First-principles data

Ag6In (C2/m) / DFT (LDA) (remark: doubtful: it includes the strain energy of another functional's geometry) / formation energy per atom -0.02 eV/atom
AsGaInN (Pm) / TM (remark: doubtful: it includes the strain energy of another functional's geometry) / formation energy per atom 0.05 eV/atom
CN2NbRu2 (Amm2) / optB86b-vdW (remark: doubtful: it includes the strain energy of another functional's geometry) / formation energy per atom -0.10 eV/atom
KSe (P63/mmc) / RPA@r²SCAN / formation energy per atom -1.13 eV/atom
Ag2AsS3 (Imm2) / MACE-MPA-0 (machine-learned potential) / formation energy per atom -0.10 eV/atom
InN5Sc3Y (Imm2) / PET-OMAD-S (machine-learned potential) / formation energy per atom -1.56 eV/atom
Al3P2As (C222) / PET-OMAD-S (machine-learned potential) / formation energy per atom -0.52 eV/atom
GePSr (P4/nmm) / vdW-DF-cx (remark: doubtful: it includes the strain energy of another functional's geometry) / formation energy per atom -0.77 eV/atom
Ni4PdW (F-43m) / mBEEF / formation energy per atom -0.04 eV/atom
Ir2MnAl (P4/mmm) / PET-OMat-S (machine-learned potential) / formation energy per atom -0.57 eV/atom
CuAg2C3N3SeS2 (Cm) / SevenNet-0 (machine-learned potential) / formation energy per atom 0.18 eV/atom
SbGaSe2Te (Cm) / rev-vdW-DF2 (remark: doubtful: it includes the strain energy of another functional's geometry) / formation energy per atom -0.26 eV/atom